Ni2AlSiGe2 [P1, triclinic] | LDA (remark: doubtful: it includes the strain energy of another functional's geometry) | enthalpy of mixing ΔH_mix from the C2221 end members Ni2AlGe3 and Ni2AlSi3: 8.984 meV/atom
Hf2TaSe3Te3 [P3m1, trigonal], neutral V_Se center (site 2 of 3), 36-atom supercell | r2SCAN+D3(BJ) | electronic density of states near the Fermi level (within about 0.4 eV): 0.433 states/eV per atom
RuPt6Pd [P4/mmm, tetragonal] | r²SCAN | electronic density of states near the Fermi level (within about 0.4 eV): 1.362 states/eV per atom
Ba2MgSbO6 [Fm-3m, cubic], neutral N_i center, 30-atom supercell | HSE | electronic density of states near the Fermi level (within about 0.4 eV): 0.001 states/eV per atom
Ba2SrSeO6 [Fm-3m], (110) surface, 5.9 Å film | PET-OMat-S+D3(BJ) (machine-learned potential) | surface energy: 1.21 J m⁻²
FeIr8 [I4/mmm, tetragonal] | HSE | calculated band gap: 0.00 eV
SrAg2Te2 [P-3m1] | r2SCAN+rVV10 | formation energy from the elements: -0.84 eV/atom
BaPdSiGe2 [I4mm, tetragonal], (100)-oriented surface, film thickness 9.0 Å | r²SCAN | work function: 3.62 eV
In3Ga4Sb7 [P1, triclinic], neutral Sb_i center, 28-atom supercell | GGA-PBEsol | maximum host-atom displacement: 2.194 Å
Cd2SnO4 [Pbam] | GW (G₀W₀@r2SCAN) | calculated max. energy gap near EF: 1.666 eV | calculated highest occupied to lowest unoccupied eigenvalue gap: 1.666 eV
A15 V3Pt [Pm-3n], Pb substituting for Pt, 1 in 8 | GGA-PBEsol | substitutional energy: 2.78 eV
TaNbVW9 [Imm2, orthorhombic] | r²SCAN | average distance from Ta to its 8 nearest neighbors: 2.761 Å
IrCo3Ni [R3m] | r²SCAN | wavenumber of the lowest-lying optical phonon at the Brillouin zone centre (negative if imaginary): 74.17 cm^-1
MoPd3 [I4/mmm, tetragonal] | r²SCAN | cell length a: 3.851 Å | unit-cell parameter c: 8.010 Å | ρ_calc: 11.61 g/cm^3 | nearest-neighbor distance averaged over all atoms: 2.723 Å | minimum interatomic distance: 2.723 Å
Mo12NiPtGa2 [Fm-3] | BEEF-vdW | electronic density of states near the Fermi level (within about 0.4 eV): 0.775 states/eV per atom | enthalpy of mixing ΔH_mix from the Pm-3 end members Mo6PtGa and Mo6NiGa: -0.959 meV/atom
BaSr2RhO5 [Immm, orthorhombic], (010)-oriented surface, film thickness 8.9 Å | r2SCAN+D3(BJ)-ATM | work function: 3.78 eV
CaCuSb [P63/mmc, hexagonal], (11-20)-oriented surface, film thickness 6.6 Å | r²SCAN | surface energy: 0.97 J m⁻²
Pt3TeS5, sheet | r²SCAN (remark: doubtful) | electron affinity: 4.22 eV
nickel orthogermanate [Fd-3m, cubic], Au_Ge center, 1 in every 4 substituted | HSE (remark: doubtful) | calculated max. energy gap near EF: 1.394 eV | calculated highest occupied to lowest unoccupied eigenvalue gap: 0.000 eV | total magnetization of the cell: 13 Bohr magnetons | maximum spin magnetic moment on a single atom: 1.684 Bohr magnetons
InAl2PAs2 [P3m1, trigonal], neutral As_In center (next to 3 As and 1 P), 48-site supercell, all Δμ = 0 relative to the elemental phases | r²SCAN | formation enthalpy: 1.75 eV
TaTe4I [P-1, triclinic], isolated sheet, 1L | LDA | calculated Eg (direct): 0.807 eV
AgVF6 [P42/mcm, tetragonal], neutral Vac_F center (site 2 of 2), 32-atom supercell | DD-PBE0 (remark: doubtful) | calculated max. energy gap near EF: 2.335 eV
iridium monoboride [Cmcm, orthorhombic], Cu_Ir center, 1 in every 16 substituted | r2SCAN+rVV10 | electronic density of states near the Fermi level (within about 0.4 eV): 0.199 states/eV per atom
Mo3Al8 [C2/m, monoclinic] | v2-sregTM | electronic density of states near the Fermi level (within about 0.4 eV): 0.189 states/eV per atom